Within DFT (PBEsol), AgMgZn₄ in P6̄ is found to have a volume of 15 Å³/atom.
Within N12, L11 PtCu in R3̄m is found to have a resistivity times mean free path, ρλ (in the basal plane) of 6.735 10⁻¹⁶ Ω m² and a resistivity times mean free path, ρλ (along c) of 15.34 10⁻¹⁶ Ω m².
CaMgAu₂ in P4/mmm ([100]–[001] shear strain: +1.2%) was studied in HISS, where its calculated band gap equals 0.0 eV.
Within DFT (PBEsol), MgCd₂ZnSO₃ in Pm (ε_[010] = -0.8%, uniaxial) is found to have an energy relative to the unstrained cell of 0.254 meV/atom and a uniaxial stress, positive in tension of -0.650 GPa.
Within MS-PBEl, TiRh2Li in P4/mmm is found to have a density of states within about 0.2 eV of the Fermi level of 0.401 states/eV per atom and a mean Fermi velocity of 5.916 10⁵ m/s.
ordered Sn₃.₅Si₂.₅C in R3m was studied in DFT (PBEsol), where its density of states within about 0.4 eV of the Fermi level equals 0.393 states/eV per atom.
NaCaLuH₆ in P6̄ ((0001)-plane biaxial strain: -1.5%, cell clamped out of plane) was studied in DFT (PBEsol), where its static dielectric constant equals 11.
RbAg₂AuS₂ in C2/m was studied in DFT (PBEsol), where its mean electron effective mass equals 0.42 m_e.
Within DFT (PBEsol), TiCuSiP in P4/nmm (same cell size and shape as ZrCuSiP) is found to have a resistivity from phonons at 300 K (in the basal plane) of 25.75 μΩ cm, a resistivity from phonons at 300 K (along c) of 63.45 μΩ cm, an electron-phonon coupling constant λ of 0.239 and an electrons' mean free path at 300 K of 8.837 nm.
GaAl5P3As3 in Pmm2 was studied in PET-OMAD-S (machine-learned potential), where its elastic Debye temperature equals 407.9 K.
FeNiP in P6̄2m was studied in LDA+SOC, where its density of states within about 0.2 eV of the Fermi level equals 0.708 states/eV per atom, its largest spin moment on one atom equals 1.297 μB and its largest orbital moment on one atom, in size equals 0.035 μB.
Within PET-MAD-S 1.6 (machine-learned potential), HfAgCuIn in F4̄3m is found to have a formation energy of -0.1 eV/atom.
Within hybrid DFT (HSE06), W₂Co₃Al in Cmmm (ε_biax = -1.2% in the (001) plane) is found to have a calculated band gap of 0.0 eV.
Within DFT (r2SCAN), AgGaSnO₄ in I4̄ is found to have a mean electron effective mass of 0.31 m_e.
Mg3HgO4 in Imm2 was studied in DFT (PBEsol) (remark: without LO-TO splitting), where its highest zone-center phonon frequency equals 587 cm-1.
Within HSE03, ordered Rb₀.₂₅K₀.₅Na₀.₂₅Br in P2/m is found to have a calculated smallest direct gap of 5.102 eV.
B₆Sb₅P in P31m was studied in DFT (PBEsol), where its Vickers hardness (empirical estimate) equals 14.68 GPa, its longitudinal speed of sound in a polycrystal equals 6.442 km/s, its transverse speed of sound in a polycrystal equals 4.063 km/s and its elastic Debye temperature equals 522.3 K.
Within DFT (PBEsol), AcLaTl₂Se₃S in Pm is found to have a hole mass (harmonic mean over directions) of 0.322 m_e, a shear modulus (Hill average) of 19.68 GPa, a Young's modulus (Hill average) of 50.35 GPa, a highest zone-centre vibration of the computed cell of 204.8 cm⁻¹, an energy of mixing from AcLaTl2Se4 and AcLaTl2S4 in the P2/m structure of 2.847 meV/atom and a Poisson's ratio (Hill average) of 0.279.
Within B3LYP+SOC, RaPdCl₆ in R3̄m is found to have a calculated smallest direct gap of 2.197 eV.
Pt3Au2Cu in P-3m1 (-1% uniaxial strain along [1-100]) was studied in SevenNet-l3i5 (machine-learned potential), where its lowest optical phonon at the zone centre (negative if imaginary) equals 21.61 cm⁻¹.
NaGaSi in P6₃/mmc was studied in PET-MAD-S 1.6 (machine-learned potential), where its lowest optical phonon at the zone centre (negative if imaginary) equals 54.97 cm⁻¹.
Within hybrid DFT (HSE06), V3Se2 in I4/mmm (on the lattice of V3S2) is found to have a density of states within about 0.2 eV of the Fermi level of 0.437 states/eV per atom.
HfSn₅Se₁₂ in C2 was studied in DFT (r2SCAN), where its formation energy equals -0.5 eV/atom.
Within sX-LDA, BaCu2O2 in I41/amd is found to have a calculated band gap of 3.0 eV.